Calculated properties

Task: estimate the HSE06+rVV10 on r2SCAN+rVV10 geometries result for one Ga atom on free-standing monolayer 1T-HfS2 with two S vacancies, one in each face and as close as they can be (remark: the same calculation in r2SCAN+rVV10 missed its lab check).
Answer: energy of the most strongly bound site measured from the adatom state on the pristine sheet -0.29 eV

Task: estimate the HSE06-D3(BJ) on r2SCAN+rVV10 geometries result for one C atom on defective freestanding ML h-BN (single V_N) (relaxed defect has inequivalent sides, one taken as the top) (remark: barely checked against measurements).
Answer: ΔE_trap at the deepest site (relative to a pristine-sheet adatom, negative if trapped) -10.47 eV